DFT results

crystal & symmetry & theory & lattice constant a [Å] & lattice constant b [Å] & lattice constant c [Å] \\
\hline
ordered In$_{0.125}$Ga$_{0.875}$N & #6 & r²SCAN & 5.598 & 3.223 & 10.52 \\